First-principles data

According to DFT-PBEsol, FrAlTe₂ (francium aluminum telluride) in P6₃/mmc has an elastic Debye temperature of 170.2 K.

At the DFT (r2SCAN) level, HgPbSeTe in Cm shows an elastic Debye temperature of 112.7 K.

At the N12 level, VGeSb in I4mm shows an elastic Debye temperature of 424.4 K.

According to DFT-PBEsol, In3BPSb3 in R3m has an elastic Debye temperature of 231.6 K.